DFT results

At the r2SCAN+rVV10 level, Tl₂CdSnSe₄ [#121] shows a crystal density of 7.12 g/cm^3, a decomposition energy ΔE_d (compound minus competing phases) of -20 meV per atom and an atomisation energy per atom of 3.10 eV/atom. Experiment gives it a density of 7.144 g/cm³ (α, tetragonal, calculated from X-ray lattice parameters).

At the PBEsol, quasi-harmonic to first order level, Pd₃Pb₂S₂ [#199] shows a mean linear CTE (300–1000 K, PBEsol) of 15.6 10⁻⁶/K, an average linear thermal expansion coefficient at room temperature (PBEsol) of 15.3 10⁻⁶/K, a Grüneisen γ (PBEsol, 300 K) of 1.55 and an isochoric thermal pressure coefficient at room temperature calculated with the PBEsol functional of 3.01 MPa/K.

According to vdW-DF3-opt2, LiMgBN₂ [#119] has a computed energy gap of 2.5 eV.

According to r2SCAN+rVV10, Cs₂RbBiCl₆ [#148] has a heat of formation of -1.9 eV/atom.